Computed values

monoclinic PSI₃ [P2₁/m, monoclinic] by r²SCAN+rVV10 -> volume 36.5 Å³ per atom
monoclinic K₄B₁₈H₂₈ [C2/m, monoclinic] by r²SCAN -> energy of formation -0.32 eV per atom
monoclinic CrLiSi₂O₆ [C2/c, monoclinic] by r²SCAN -> bulk modulus 136 GPa
AgZnAs [F-43m] by HSE06 -> volume 19.7 Å³ per atom